Simulation summary

When the vacancy–vacancy complex (V_Al–V_O) in theta-Al2O3 (charge 0, spin 1/2, on the Al site with 4 O at a mean 1.77 Å and the O site with 3 Al at a mean 1.83 Å, about Cs symmetry, nucleus: Al with 6 O at 1.85 to 2.04 Å, 1.89 Å from the atom with the most spin, mean of 2 alike) is calculated with DD-PBE0 on HSE06 geometries (remark: the isotropic part lacks core polarization), the isotropic hyperfine parameter a for ²⁷Al is -25.0 MHz and the axial part b of the aluminum-27 hyperfine interaction (A∥ = A_iso + 2b) is 1.23 MHz. When a carbon interstitial defect in wurtzite AlN (P63mc) (charge +3, spin 1/2, about C3v symmetry, nucleus: Al with 3 N at 1.83 to 1.85 Å, 3.86 Å from the atom with the most spin, mean of 3 alike) is calculated with HSE06 (remark: this charge is never the stable one; a lower, rearranged state exists; the isotropic part lacks core polarization), the isotropic hyperfine parameter a for ²⁷Al is 3.90 MHz and the axial part b of the aluminum-27 hyperfine interaction (A∥ = A_iso + 2b) is 0.99 MHz.